{"compound": "Ta4VMoC4", "space_group": "P-1", "system": "substitutional zirconium on the tantalum site (site 2 of 2), 1 in 12", "method": "GGA-PBEsol", "ΔE_sub [eV]": -0.12}
{"compound": "Fe2Co2Al7", "space_group": "C2/m", "system": "(100) surface, 8.9 Å film", "method": "r²SCAN", "average nearest-neighbor distance ⟨dNN⟩ [angstrom]": 2.423, "distance between the top and bottom atomic planes of the slab [angstrom]": 8.014, "minimum interatomic distance [angstrom]": 2.359}
{"compound": "Pd4CuGaAs", "space_group": "P4/mmm", "system": "neutral helium in an interstitial position, 28-atom cell", "method": "PBEsol+DMFT", "largest persistent d-electron local moment in the paramagnet [Bohr magnetons]": 0.015, "largest instantaneous d-shell magnetic moment [Bohr magnetons]": 0.736}
{"compound": "KBS2", "space_group": "R-3c", "system": "(10-11) surface, 10.7 Å film", "method": "HSE12s", "theoretical minimum direct energy gap [eV]": 3.527}
{"compound": "Ag2Zn3Al2", "space_group": "C2/m", "system": "neutral boron in an interstitial position, 28-atom cell", "method": "r²SCAN", "largest displacement of a host atom [angstrom]": 0.278}
{"compound": "LaAu2", "system": "(110)-oriented film, about 8 Å thick, with Pt for the outermost Au", "method": "BEEF-vdW", "theoretical bandgap energy [eV]": 0.00}
{"compound": "Hf3PtCu2Zn3", "space_group": "P31m", "system": "neutral platinum-on-zinc antisite defect, 27-atom cell", "method": "GGA-PBEsol", "density of states within about 0.4 eV of the Fermi energy [states/eV per atom]": 0.690}
{"compound": "AgGaTe2", "space_group": "R3m", "system": "S substituting for Te (next to 1 Ag and 3 Ga), 1 in 14", "method": "HISS", "density of states within about 0.4 eV of the Fermi energy [states/eV per atom]": 0.116}
{"compound": "YNiGa", "space_group": "Pnma", "method": "rev-vdW-DF2", "density of states within about 0.4 eV of the Fermi energy [states/eV per atom]": 0.704}
{"compound": "MgCe6Sn", "space_group": "P4/mmm", "method": "PET-OMat-S (machine-learned potential)", "atomic volume [Å³ per atom]": 27.8}
{"compound": "CaInVF6", "space_group": "P312", "system": "neutral oxygen in an interstitial position, 27-atom cell", "method": "r2SCANh", "net spin magnetization integrated over the cell [Bohr magnetons]": 4}
{"compound": "HfZrAg", "space_group": "I4mm", "method": "TM", "density of states within about 0.2 eV of the Fermi energy [states/eV per atom]": 0.481, "⟨vF⟩ [10⁵ m/s]": 4.277}
{"compound": "Rb2PdSSe", "space_group": "Cmc2_1", "method": "GGA-PBEsol", "softest optical mode frequency at q = 0 (negative if unstable) [cm-1]": 15.33}
{"compound": "MnBiS2Br", "space_group": "C2/m", "system": "(100) face, 18.7 Å film", "method": "GGA-PBEsol", "remark": "not the ground state", "maximum atom-resolved spin moment [Bohr magnetons]": 4.320}
{"compound": "La2Zn3Ga2", "space_group": "C2/m", "method": "r2SCAN+SOC", "theoretical bandgap energy [eV]": 0.00}
{"compound": "SrCa2Pt", "space_group": "Pnma", "system": "neutral calcium self-interstitial, 32-atom cell", "method": "HISS", "remark": "doubtful: a hybrid seldom loses a moment, so this one has probably kept a false state from its start", "theoretical energy of the lowest unoccupied state relative to the highest occupied state [eV]": 0.092, "net spin magnetization integrated over the cell [Bohr magnetons]": 0.000, "maximum atom-resolved spin moment [Bohr magnetons]": 0.029}
{"compound": "CuIrS2", "space_group": "P2/m", "system": "(100) face, 17.7 Å film", "method": "MVS", "conduction band minimum below the vacuum level [eV]": 2.84}
{"compound": "SrLaFeSnO6", "space_group": "Pc", "system": "substitutional manganese on the iron site, 1 in 4", "method": "r²SCAN", "remark": "not the ground state", "cell parameter a [angstrom]": 5.654, "unit cell dimension b [angstrom]": 5.704, "unit-cell parameter c [angstrom]": 9.740, "avg. dopant–NN distance (6 neighbors) [angstrom]": 2.023, "per-atom volume change ΔV/V0 [%]": -0.082}
{"compound": "LaSc2Al2", "space_group": "P4/mbm", "system": "(100) face, 17.0 Å film", "method": "r2SCAN+D3(BJ)-ATM+SOC", "remark": "doubtful: it includes the strain energy of another functional's geometry", "specific surface energy [J/m2]": 1.56}
{"compound": "AgNiTe2", "space_group": "R-3m", "system": "neutral nickel self-interstitial, 28-atom cell, from the pure elements", "method": "r2SCAN+rVV10", "remark": "doubtful: it includes the strain energy of another functional's geometry", "ΔEf [eV]": -0.11}
{"compound": "ZrAgZn2", "space_group": "P4/mmm", "system": "substitutional copper on the zinc site, 1 in 16", "method": "GGA-PBEsol", "ΔE_sub [eV]": 0.40}
{"compound": "As3Se2", "space_group": "R-3m", "system": "neutral missing selenium atom, 35-atom cell, As-rich", "method": "rVV10", "ΔEf [eV]": -0.11}
{"compound": "ordered Si3.5Ge2.5C", "space_group": "C2", "system": "substitutional gallium on the silicon site (site 2 of 4), 3.57% Ga", "method": "GGA-PBEsol", "theoretical widest DOS gap near the Fermi level EF [eV]": 0.321, "theoretical energy of the lowest unoccupied state relative to the highest occupied state [eV]": 0.000}
{"compound": "In2GaAl3N6", "space_group": "R3", "system": "neutral missing indium atom (site 1 of 2), 48-atom cell", "method": "DFT-LDA", "net spin magnetization integrated over the cell [Bohr magnetons]": 3, "maximum atom-resolved spin moment [Bohr magnetons]": 0.399}